First-principles data

## GaGeMn2(110) surface (space group #107), 3.8 Å thick film
HSE results
D(E) averaged from about 0.2 eV below to about 0.2 eV above EF: 0.320 states/eV per atom
DOS spin polarization near EF: 15.95 %
maximum atom-resolved spin moment: 4.267 Bohr magnetons

## AgInPdZn(110) surface (space group #216), 9.0 Å thick film
r²SCAN results
D(E) averaged from about 0.2 eV below to about 0.2 eV above EF: 0.334 states/eV per atom

## Cu2Zn3(010) surface (space group #43), 9.2 Å thick film
GGA-PBEsol results
D(E) averaged from about 0.2 eV below to about 0.2 eV above EF: 0.321 states/eV per atom

## V2Pt3Zn (space group P4/mmm), (101) surface, 10.6 Å film
r²SCAN results
remark: doubtful
D(E) averaged from about 0.2 eV below to about 0.2 eV above EF: 0.652 states/eV per atom
DOS spin polarization near EF: 8.59 %
maximum atom-resolved spin moment: 1.761 Bohr magnetons

## AlCrFe2(110) surface (space group #123), 3.9 Å thick film
rev-vdW-DF2 results
remark: doubtful
D(E) averaged from about 0.2 eV below to about 0.2 eV above EF: 1.021 states/eV per atom
DOS spin polarization near EF: -33.31 %
maximum atom-resolved spin moment: 1.277 Bohr magnetons

## NiCu4 (space group I4/m), (110) surface, 11.9 Å film
r²SCAN results
D(E) averaged from about 0.2 eV below to about 0.2 eV above EF: 0.408 states/eV per atom

## NSbTi2(11-20) surface (space group #194), 8.0 Å thick film
GGA-PBEsol results
D(E) averaged from about 0.2 eV below to about 0.2 eV above EF: 0.660 states/eV per atom

## RhGeO4 (space group Cmmm)
r²SCAN results
D(E) averaged from about 0.2 eV below to about 0.2 eV above EF: 0.481 states/eV per atom

## AuCuZn2(100) surface (space group #59), 6.6 Å thick film
GGA-PBEsol results
remark: doubtful
D(E) averaged from about 0.2 eV below to about 0.2 eV above EF: 0.379 states/eV per atom

## Pd4Au2Cu5 (space group C2/m), (100) surface, 6.4 Å film
GGA-PBEsol results
remark: doubtful
D(E) averaged from about 0.2 eV below to about 0.2 eV above EF: 0.498 states/eV per atom

## IrTa(100) surface (space group #51), 13.7 Å thick film
HSE results
D(E) averaged from about 0.2 eV below to about 0.2 eV above EF: 0.441 states/eV per atom

## AuPdSb2 (space group #164)
LDA+SOC results
D(E) averaged from about 0.2 eV below to about 0.2 eV above EF: 0.427 states/eV per atom
mean magnitude of the group velocity on the Fermi surface: 7.245 10⁵ m/s

## BaIn6Pt4(001) surface (space group #121), 10.0 Å thick film
optB88-vdW results
remark: doubtful
D(E) averaged from about 0.2 eV below to about 0.2 eV above EF: 0.682 states/eV per atom

## NiPt2W, (100)-cut slab, ~10 Å slab cut parallel to {110} of the tetragonal parent structure, with Co occupying the outermost Ni sites
GGA-PBEsol results
D(E) averaged from about 0.2 eV below to about 0.2 eV above EF: 0.864 states/eV per atom
DOS spin polarization near EF: -17.83 %
maximum atom-resolved spin moment: 1.197 Bohr magnetons

## GeZr (space group #62)
r²SCAN results
D(E) averaged from about 0.2 eV below to about 0.2 eV above EF: 0.227 states/eV per atom

## CrB-type BMn(001) surface, 4.4 Å thick film
r²SCAN results
D(E) averaged from about 0.2 eV below to about 0.2 eV above EF: 0.477 states/eV per atom
DOS spin polarization near EF: -20.36 %
maximum atom-resolved spin moment: 3.113 Bohr magnetons